According to r²SCAN+SOC, IrBa$_{2}$O$_{4}$ [No. 139] (+1% (001) biaxial strain) has a volume of 15.6 Å³/atom.
At the BEEF-vdW level, C$_{2}$As$_{2}$F$_{12}$N$_{2}$Te$_{4}$ [No. 14] (under 8 GPa pressure) shows an electron effective mass of 0.70 m0.